DFT results

cinnabar (mercury sulfide) (P3221), +3% biaxial strain parallel to (0001) by r2SCAN+D3(BJ) => lowest zone-center optical phonon frequency (negative if imaginary) 37.48 cm⁻¹
L12 TiIr3 (Pm-3m), at p = 5 GPa by r²SCAN => lowest zone-center optical phonon frequency (negative if imaginary) 134.7 cm⁻¹